{"formula": "CmPd3", "sg": "Pm-3m", "xc": "PBEsol", "density of states within about 0.4 eV of the Fermi level [states/eV per atom]": 0.610, "largest spin moment on one atom [μB]": 6.611}